La3BeAlS7 [P63], at 600 K
functional: DFT-r2SCAN
phonon frequency below which 50% of the heat is carried for a grain size of 100 nm: 44 cm-1
phonon frequency below which 90% of the heat is carried for a grain size of 100 nm: 202 cm-1

orthorhombic La3AlS6 [Cmc2_1], at 600 K
functional: r²SCAN+rVV10
phonon frequency below which 50% of the heat is carried for a grain size of 100 nm: 42 cm-1
phonon frequency below which 90% of the heat is carried for a grain size of 100 nm: 115 cm-1

chondrodite Mg5Si2O8F2, at 600 K
functional: DFT-r2SCAN
phonon frequency below which 50% of the heat is carried for a grain size of 100 nm: 113 cm-1
phonon frequency below which 90% of the heat is carried for a grain size of 100 nm: 278 cm-1

orthorhombic La3ScS6 [Pnnm], at 600 K
functional: DFT-r2SCAN
phonon frequency below which 50% of the heat is carried for a grain size of 100 nm: 55 cm-1
phonon frequency below which 90% of the heat is carried for a grain size of 100 nm: 146 cm-1

monoclinic Ba2GaBiO [P2_1/m], at 300 K
functional: r²SCAN+rVV10
phonon frequency below which 50% of the heat is carried for a grain size of 100 nm: 40 cm-1
phonon frequency below which 90% of the heat is carried for a grain size of 100 nm: 90 cm-1

monoclinic Ca2MoO5 [C2], at 300 K
functional: DFT-r2SCAN
phonon frequency below which 50% of the heat is carried for a grain size of 100 nm: 78 cm-1
phonon frequency below which 90% of the heat is carried for a grain size of 100 nm: 338 cm-1

rhombohedral ordered Sr0.5Ca0.5F [R-3m], at 300 K
functional: DFT-r2SCAN
phonon frequency below which 50% of the heat is carried for a grain size of 100 nm: 72 cm-1
phonon frequency below which 90% of the heat is carried for a grain size of 100 nm: 151 cm-1

monoclinic Cr2HfS4 [C2/m], at 300 K
functional: DFT-r2SCAN
phonon frequency below which 50% of the heat is carried for a grain size of 100 nm: 63 cm-1
phonon frequency below which 90% of the heat is carried for a grain size of 100 nm: 150 cm-1